First-principles data

Cu(111) with no preadsorbed species, band of the symmetric C-H stretch of CH2 bonded to C and S (one mode per cell) at the reacting site after the step EtSH → SEt* + H* (EtSH dissociates at a bond to H), 0.9 nm² cell / DFT (PBEsol) (remark: such values missed their lab check in r2SCAN+rVV10; the product may have lower forms) / harmonic frequency: 2884 cm-1
gaseous MoCl(NMe2), name: chloro(dimethylamido)molybdenum / ωB97M-V//ωB97X-D3(BJ) (remark: a ground state's spin is unsure) / Mo 4d character of the added electron's orbital in the geometry-optimised anion: 55 % / N 2p character of the added electron's orbital in the geometry-optimised anion: 29 % / H 1s character of the added electron's orbital in the geometry-optimised anion: 7 % / Cl 3p character of the added electron's orbital in the geometry-optimised anion: 5 % / excess-electron orbital RMS radius (optimised anion): 1.9 Å
CH₃NH₂ on Ni/Si-terminated NiSi(111) / detailed balance with unit sticking on RPBE//rev-vdW-DF2 (remark: the same calculation in rev-vdW-DF2 missed its lab check on binding energies) / log₁₀ of the desorption rate coefficient in s⁻¹ at 200 °C: 8.6 / log₁₀ of the desorption rate coefficient in s⁻¹ at 300 °C: 10.0 / log₁₀ of the desorption rate coefficient in s⁻¹ at 400 °C: 10.9
AlN(0001) with 3/4 ML NH₂ and 1/4 ML NH₃ on the top-layer Al atoms, reaction N-H* + Ru(C6H6)(chd) → N-Ru(chd)(C6H6·H)* (Ru(C6H6)(chd) = (benzene)(1,3-cyclohexadiene)ruthenium), 1.00 nm² cell / optB88-vdW//r²SCAN+rVV10 (remark: r2SCAN+rVV10 missed its lab check on barriers; a higher saddle may lie on the way; a lower path may exist; the polar slab has an unscreened field) / E_TS − E_IS, with the adsorbed state as initial state (IS): 3.37 eV / E_TS − E(separated reactants): 2.62 eV
a regular Zn-O bond near the interface of amorphous SiO2 on amorphous InGaZnO4, 0.6 Å into the amorphous SiO2 from interface 1, total charge 0, reaction: Zn-O + HF → Zn-F + H-O / HISS (remark: one path at one site in one model; an end point may not be fully relaxed; not checked against measurements) / initial-state energy, E_IS, with the lone neutral site and HF in the gas phase as the energy zero: -0.15 eV / relative energy of the transition state (zero: separated neutral site and HF gas molecule): 1.10 eV / energy change from the isolated neutral site and gaseous HF to the final state: 0.94 eV
CoF on Co/Si-terminated CoSi(100) / rev-vdW-DF2 / net adsorbate charge (Bader partitioning of the electron density): -0.64 e / ΔΦ upon adsorption (1 adsorbate per 1.17 nm²): 0.18 eV / top harmonic vibrational frequency of the adsorbed species: 453 cm-1
aqueous-phase deprotonation step [GeF₃(OH)(H₂O)₂] → [GeF₃(OH)₂]⁻ + H₂O + H⁺ / ωB97M-V/SMD//B3LYP-D4 with 12 explicit outer waters plus a DLPNO-CCSD(T) correction found without them (remark: the same calculation in ωB97M-V/SMD missed its lab check; the method's mean absolute error on like measurements is 1.9 log units) / pK_a at 25 °C: 2.9
Ce-substituted Pca2₁ HfO₂, 18.8% of cation sites, stress-free, one quasi-random Hf26Ce6O64 cell, uniform polarization reversal with the polar and spacer layers swapping roles / DFT (PBEsol) (remark: not checked against measurements; another path to the same state is lower) / polarization reversal barrier: 74.4 meV per formula unit
amorphous In2O3, 108 O atoms, defect-free, quenched sample 4 / HSE06 on r²SCAN geometries (remark: such values missed their lab check; a learned potential made the glass) / ¹⁷O C_Q magnitude averaged over all sites: 3.10 MHz / mean absolute value of C_Q (e²qQ/h) for ¹⁷O at the 32 sites bound to 3 metal centres: 4.76 MHz / mean absolute value of C_Q (e²qQ/h) for ¹⁷O at the 75 sites bound to 4 metal centres: 2.40 MHz
silicon, nearest-neighbor In_Si–v_Si pair, net spin 1 μB at charge 0 and 2 μB at charge -1 / HSE06 hybrid DFT (remark: it has rearranged away from the named sites; the spin is unsure; other motions may carry the capture; such barriers missed their lab check, and real ones can be far lower) / non-radiative hole-capture barrier by Marcus theory, starting from charge state -1: 2.25 eV
polar Pca2₁ HfO₂ containing Sr on 3.12% of cation sites together with compensating O-site vacancies on 1.56% of O sites, (001) film at +2% biaxial strain, one quasi-random Hf31SrO63 cell / r²SCAN+rVV10 / average transverse effective charge Z*_T of Sr: 2.63 e / average transverse effective charge Z*_T of Hf: 5.17 e / average transverse effective charge Z*_T of O: -2.58 e
ordered Hf₀.₅Zr₀.₅O₂ (Pc), nearest-neighbor v_O–v_O pair, polar orthorhombic phase, Hf and Zr in alternate (001) planes, charge +1, spin 1/2, on the O site with 1 Hf and 2 Zr at a mean 2.11 Å and the O site with 2 Hf and 2 Zr at a mean 2.19 Å, about C1 symmetry, nucleus: Hf with 7 O at 2.04 to 2.26 Å, 6.5 Å from the atom with the most spin / PBEsol on HSE06 geometries / net spin within the atom's Voronoi cell: 0.005 electrons
reaction MoBr* → Mo* + Br* on Mo/N-terminated β-Mo2N(001) / optB88-vdW//rev-vdW-DF2 (remark: the same calculation in rev-vdW-DF2 missed its lab check) / activation energy from the adsorbed reactant: 0.34 eV
amorphous In-Ga-Zn-O (In:Ga:Zn = 5:1:6), H atom (of a hydroxyl; nearest O at 0.988 and 1.82 Å; its O has Zn at 2.03 Å (which has 4 O), In at 2.29 Å (5 O)) at interstitial H (charge -1; as a hydroxyl; nearest metals In at 2.6 Å, Zn at 2.6 Å, In at 2.7 Å, Zn at 2.7 Å and In at 2.8 Å) / HSE06 on r²SCAN geometries (remark: such values missed their lab check, which had only other elements; a learned potential made the glass; the structure isn't a minimum in HSE06; it may ionize in a larger cell; metals trap two of the electrons, and in HSE06 such forms are almost never as stable as charge +1) / ²H quadrupole coupling C_Q (eQV_zz/h): 0.226 MHz / quadrupole asymmetry parameter η: 0.01
MoO(CH2CHCH2) adsorbed on Mo(111) / rev-vdW-DF2 / shortest molybdenum-molybdenum bond from adsorbate to surface: 2.59 Å / d(C_ads–Mo_surf), shortest: 2.33 Å / d(H_ads–Mo_surf), shortest: 2.01 Å / d(O_ads–Mo_surf), shortest: 2.02 Å / largest Mo-C bond length inside the adsorbate: 2.34 Å / internal C-H bond length of the adsorbate: 1.19 Å
an isolated pair of neutral Mo and Tl atoms, lowest electronic state found, relative to the separate atoms / scalar-relativistic PBE0 (remark: not checked against measurements; lacks spin-orbit coupling, which matters here) / potential energy of interaction with the atoms 1.1 Å apart: 182.8 eV / potential energy of interaction with the atoms 1.2 Å apart: 121.0 eV / potential energy of interaction with the atoms 1.3 Å apart: 81.68 eV / potential energy of interaction with the atoms 1.4 Å apart: 55.68 eV / potential energy of interaction with the atoms 1.5 Å apart: 37.70 eV / potential energy of interaction with the atoms 1.6 Å apart: 25.27 eV
monoclinic HfO₂(1̄11) hydroxylated to 2.3 bridged and 2.3 terminal OH groups/nm², surface O atom (bonded to 2 Hf, and to Hf of the adsorbate; accepting an H bond from O; 0.7 Å below the adsorbate-free surface's top heavy atom) beside reacted HfCl4 (split into Cl3Hf (on Hf and O) and Cl (on Hf)), coverage 0.76 per nm² / r²SCAN ΔSCF on r²SCAN+rVV10 geometries (remark: its lab check passed, but had no case like this; other products may be lower) / O 1s BE (vs. E_vac of the adsorbate-free surface, one-point calibration to experiment): 535.54 eV / O 1s CLS relative to the substrate component: 0.34 eV / O 1s initial-state shift vs. the substrate line: 0.19 eV / final-state contribution to the O 1s core-level shift relative to the substrate peak: 0.15 eV
the reaction SiICH2CHCH2* → SiCH2CHCH2* + I* on Si-terminated PtSi(011) (axes b < a < c) / harmonic transition-state theory on r²SCAN+rVV10//rev-vdW-DF2 (remark: the same calculation in rev-vdW-DF2 missed its lab check on barriers) / lg(k_fwd/s⁻¹) at 200 °C: 7.9 / lg(k_fwd/s⁻¹) at 300 °C: 8.8 / lg(k_fwd/s⁻¹) at 400 °C: 9.3 / log10 of the reverse rate coefficient in s⁻¹ per surface site at 300 °C, for unit coverages of the reacting species: 6.1
H-terminated Si₀.₇₅Ge₀.₂₅(001)-(2×1) apart from the reaction site, pseudomorphically strained to Si (−1.0%), reaction Si2H6(g) → SiH3* + SiH3* (dissociative adsorption; SiH3 goes to the Si atom and SiH3 to the Ge atom) at the two atoms of one dimer (bare Si and bare Ge), 2.36 nm² cell / r²SCAN+rVV10 (remark: not checked against measurements; one random arrangement of the alloy) / adsorption energy before reaction (negative if bound): -0.49 eV / reaction energy from separated reactants to product: -2.39 eV
wurtzite-structure (B4) CoO(0001) with 5.7 bridging OH per nm², standing in for the native oxide of cobalt, reaction O-H* + SiMe3(NMe2) → O-SiMe3* + HNMe2 (SiMe3(NMe2) = (dimethylamino)trimethylsilane), 1.40 nm² cell, gas at 10 Pa / transition-state theory on optB88-vdW//r²SCAN+rVV10 (remark: r2SCAN+rVV10 missed its lab check on sticking probabilities; a lower path may exist; the saddle may be that of another motion; this method nearly closes the oxide's gap; with estimated vibrations) / Arrhenius activation energy E_a with the adsorbed state as initial state, T = 250 °C: 0.78 eV / log10 of the forward rate constant from the adsorbed state (s⁻¹) at 250 °C: 3.6 / log10 of the reverse rate constant in s⁻¹ at 250 °C: 1.7 / log10 of the fraction of impinging molecules that react at 250 °C: -6.5
titanium disilicide (Fddd), Brᵢ, Br takes a site of Si and pushes that atom out, under 1 bar each of HBr and H2, if no compound forms / r2SCAN meta-GGA (remark: not checked against measurements) / common logarithm of the equilibrium Br-to-host atom ratio in solid solution at 100 °C: -66.3 / common logarithm of the equilibrium Br-to-host atom ratio in solid solution at 400 °C: -39.1 / common logarithm of the equilibrium Br-to-host atom ratio in solid solution at 800 °C: -26.4
the gas-phase dissociative electron attachment e⁻ + InMe2(nPr) → InMe(nPr)⁻ + CH3 / CCSD(T)//ωB97X-D3(BJ) (remark: not checked against measurements) / 0 K thermochemical threshold energy: 1.38 eV
Hf-substituted wurtzite Al₀.₇₅Sc₀.₂₅N (cation-site fraction 12.5%) with compensating cation vacancies (cation-site fraction 4.17%), stress-free, one quasi-random Al28Sc12Hf6N48 cell, single domain / DFT (PBEsol) (remark: the same calculation in r2SCAN+rVV10 missed its lab check) / piezoelectric modulus d33: 42.1 pm/V / piezoelectric modulus d31: -14.0 pm/V / piezoelectric modulus d15: -1.5 pm/V / effective d33,f of a film clamped by its substrate, along c: 20.75 pm/V
amorphous indium-zinc oxide (5:1 In:Zn), O atom (bonded to 5 In; 3.96 Å from the defect) at interstitial H (charge +1; as a hydroxyl; nearest metals In at 2.6 Å, In at 2.7 Å, In at 2.7 Å, In at 2.8 Å and In at 3.0 Å) / HSE06 on r²SCAN geometries (remark: such values missed their lab check; a learned potential made the glass) / oxygen-17 quadrupolar coupling C_Q: -2.02 MHz